Calculated properties

We ran r²SCAN on a (211)-oriented surface of Ga2BiP (I-42d) and found that its surface formation energy is 0.61 J m⁻².

We ran r²SCAN on a (112)-oriented surface of Sr3Cu4Zn4 (Immm) and found that its surface formation energy is 0.80 J m⁻².

When a (017)-oriented surface of Mn3Al4 (Immm) is calculated with r²SCAN, the surface formation energy is 1.48 J m⁻².

When the (021) surface of Y3Rh6Ga5 (Pmmn) is calculated with r²SCAN, the surface formation energy is 1.52 J m⁻².

We ran r²SCAN+rVV10 on a (111)-oriented surface of BiThTe (P4/nmm) and found that its surface formation energy is 0.70 J m⁻².

We ran r²SCAN+rVV10 on a (10-1)-oriented surface of (C4H4N2)(C2I2) (P-1) and found that its surface formation energy is 0.21 J m⁻².

We ran r²SCAN on the (11-20) surface of HfTiAl (P63/mmc) and found that its surface formation energy is 2.02 J m⁻².

We ran r²SCAN on the (023) surface of NaTa3N5 (Cmcm) and found that its surface formation energy is 1.21 J m⁻².

When a (10-10)-oriented surface of hexagonal Laves phase MgCo2 is calculated with r²SCAN, the surface formation energy is 1.55 J m⁻².

When the (01-12) surface of Ti8C4N (R-3m) is calculated with r²SCAN, the surface formation energy is 2.06 J m⁻².

When the (310) surface of Zr3Zn2O (P4132) is calculated with r²SCAN, the surface formation energy is 1.67 J m⁻².

We ran r²SCAN on a (0001)-oriented surface of NbVGeC (P-3m1) and found that its surface formation energy is 2.30 J m⁻².

We ran r²SCAN on the (10-12) surface of Zr5Si3N (P63/mcm) and found that its surface formation energy is 2.05 J m⁻².

We ran r²SCAN+rVV10 on a (010)-oriented surface of Rb4PbP2Se8 (Ibam) and found that its surface formation energy is 0.27 J m⁻².

When the (120) surface of Zn3MoN4 (Pmn21) is calculated with r²SCAN, the surface formation energy is 1.06 J m⁻².

We ran r²SCAN on a (001)-oriented surface of weberite Ca2Sb2O7 (remark: perhaps lowered by a distortion) and found that its surface formation energy is 1.66 J m⁻².